Calculated properties

B1 sodium hydride(001) surface (12.0 Å film) was studied in HSE06@PBE, where its ionization energy equals 4.9 eV.